{"compound": "zincblende SnC", "method": "MACE-MPA-0+D3(BJ) (machine-learned potential)", "polycrystalline shear modulus in the Voigt-Reuss-Hill approximation [GPa]": 49.64, "polycrystalline Young's modulus (Hill) [GPa]": 135.0, "elastic stiffness coefficient c11 [GPa]": 194.7, "elastic stiffness coefficient c12 [GPa]": 143.7, "elastic stiffness coefficient c44 [GPa]": 77.36, "ν (Hill average)": 0.360}